- molybdenum diphosphide (MoP<sub>2</sub>) [Cmc2<sub>1</sub>]: HSE06 density of states within about 0.2 eV of the Fermi level 0.114 states/eV per atom
- Mn<sub>2</sub>NbSc [P4/mmm]: PBEsol density of states within about 0.2 eV of the Fermi level 1.063 states/eV per atom, mean Fermi velocity 2.997 10⁵ m/s, spin polarisation near the Fermi level -65.17 %, shear modulus (Hill average) 55.68 GPa, Young's modulus (Hill average) 148.6 GPa, elastic constant C11 280.9 GPa
- AuNi<sub>4</sub> [R-3m], at 6 GPa: LDA density of states within about 0.2 eV of the Fermi level 1.602 states/eV per atom, spin polarisation near the Fermi level -75.20 %, largest spin moment on one atom 0.621 μB
- MoRbSeO<sub>6</sub> [P312]: SCAN (remark: doubtful: a missing or small moment may come from starting with too little spin, or none) density of states within about 0.2 eV of the Fermi level 0.190 states/eV per atom
- cadmium diphosphide (CdP<sub>2</sub>) [P-3m1]: LDA density of states within about 0.2 eV of the Fermi level 0.159 states/eV per atom, mean Fermi velocity 6.289 10⁵ m/s
- CuAgCaSi<sub>2</sub> [I-4m2], at 6 GPa: r2SCAN density of states within about 0.2 eV of the Fermi level 0.255 states/eV per atom
- CuIrBa<sub>2</sub> [R3m], +1.5% biaxial strain in the (0001) plane: HSE06 density of states within about 0.2 eV of the Fermi level 0.342 states/eV per atom, mean Fermi velocity 3.130 10⁵ m/s, energy relative to the unstrained cell 4.482 meV/atom, mean in-plane stress, positive in tension 1.301 GPa
- rhombohedral ordered MnS0.25Se0.25Te0.5 [#160], with the lattice vectors of Zn4SSeTe2: PBEsol density of states within about 0.2 eV of the Fermi level 0.725 states/eV per atom, spin polarisation near the Fermi level -32.53 %, largest spin moment on one atom 3.938 μB